Calculated properties

Cu3Au5 in P4/mmm
functional: r2SCAN
Fermi-level DOS including spin-orbit effects: 0.29 per eV per atom

Ba8Ag5Au in I-4, tetragonal
functional: r2SCAN
average partial charge on barium by Bader partitioning: 1.08 e
average partial charge on silver by Bader partitioning: -1.41 e
average partial charge on gold by Bader partitioning: -1.62 e

Ba2Zn3Al4Ge in P-4m2, tetragonal
functional: r2SCAN
magnitude of e²qQ/h at the Ge site: 39.0 MHz
maximum germanium nuclear quadrupole resonance (NQR) frequency: 6.50 MHz

BaPt3In4 in R-3m
functional: r2SCAN
ε″ (interband, 3 eV): 11
ε″ (interband, 5 eV): 5.6

Na2PdSe2 in Immm, orthorhombic
functional: r2SCAN
calculated band gap: 0.5 eV

double perovskite Sr2NiIrO6 in P21/c, monoclinic
functional: r²SCAN+U
elastic constant C44: 68.4 GPa
elastic constant C55: 73.8 GPa
elastic constant C66: 50.9 GPa
elastic constant C15: -4.3 GPa
elastic constant C25: -1.1 GPa
elastic constant C35: 3.1 GPa

FrCr(SeO4)2 in R-3, rhombohedral
functional: r²SCAN+U
E_f: -1.4 eV atom⁻¹

RbAgPuTeSe2 in P21/m
functional: r²SCAN+rVV10
net magnetization: 0.7 μB per atom

Cs2SrPa2O7 in I4/mmm, tetragonal
functional: r2SCAN
first-order pressure coefficient of the electronic gap: -4.0 meV/GPa
calculated band gap volume deformation potential: 0.25 eV
calculated volume deformation potential of the minimum direct band gap: 0.42 eV
K: 62.7 GPa

ScZrNS in R3m, rhombohedral
functional: r2SCAN
magnitude of e²qQ/h at the Zr site: 4.69 MHz
maximum zirconium nuclear quadrupole resonance (NQR) frequency: 1.41 MHz
main component V_zz of the EFG tensor at N: -0.45 ×10²¹ V/m²
η of the EFG at N: 0.00
magnitude of e²qQ/h at the N site: 0.223 MHz
maximum nitrogen nuclear quadrupole resonance (NQR) frequency: 0.167 MHz

La12InSi6 in Im-3
functional: r2SCAN
unscreened plasma frequency: 1.36 eV
root mean square (RMS) electron velocity on the Fermi surface: 2.23 ×10⁵ m/s
ρ_0λ product: 60.9 ×10⁻¹⁶ Ω m²

BaAu4Sn4 in C2/m
functional: r2SCAN
average partial charge on barium by Bader partitioning: 1.37 e
average partial charge on gold by Bader partitioning: -0.85 e
average partial charge on tin by Bader partitioning: 0.50 e